Calculated properties

When a (110) film of Li2CdSb (about 7 Å thick) is calculated with MS-B86bl, the WF is 3.74 eV.